First-principles data

An N atom (in NH; bonded to H, and to N of the surface; accepting an H bond from N) of reacted atomic N (turned into NH (with H from the slab, on N)) on β-Si$_{3}$N$_{4}$(0001) slab terminated by 6.0 NH$_{2}$ and 6.0 NH per square nanometer of surface (adsorbate coverage of 0.67 per nm²) was studied in r2SCAN on r2SCAN+rVV10 geometries (remark: other products may be lower), where its ground-state partial charge on N from Bader analysis equals -0.55 e and its on-site spin magnetic moment μ$_{s}$ of N (ground state, no core hole) equals 0.45 μB. An N atom (in C10H24N3O3W; bonded to 2 C and W) of the adsorbed product of the step O-W(NtBu)2(NMe2)* + O3 → O-W(NtBu)2(NMeCH2-OOOH)* (earlier: W(NtBu)2(NMe2)2 binds at O-H and loses NMe2 as HNMe2) on α-cristobalite SiO2(101) with 4.9 single silanols per nm² (coverage 0.61 per nm²) was studied in r2SCAN on r2SCAN+rVV10 geometries (remark: the product may have lower forms), where its ground-state partial charge on N from Bader analysis equals -1.25 e, its Bader charge of N with the core hole (hole charge included) equals -1.18 e and its increase in the adsorbate's Bader electron population with the core hole (an overestimate of the charge transfer) equals 0.13. Within r2SCAN on r2SCAN+rVV10 geometries, an N atom (in C10H24N3W; bonded to C and W) of reacted W(NtBu)2(NMe2)2 (split into C10H24N3W (on Al and N) and C2H6N (on Al)) on bare (10-10) face of AlN (adsorbate coverage of 0.59 per nm²) (remark: other products may be lower) is found to have a ground-state partial charge on N from Bader analysis of -1.13 e, a Bader charge of N with the core hole (hole charge included) of -1.06 e and an increase in the adsorbate's Bader electron population with the core hole (an overestimate of the charge transfer) of 0.37. Within DFT-r2SCAN, a N–Al defect pair (N$_{B}$–Al$_{B}$) in h-BN (space group P6$_{3}$/mmc) (at the measured lattice, charge 0, atom: N with 2 B at 1.40 to 1.41 Å and 1 Al at 1.75 Å, 1.7 Å from the defect) is found to have a ground-state q$_{Bader}$(N) of -2.25 e and a shift in the QTAIM atomic charge of N from its value in the defect-free crystal of -0.03 e.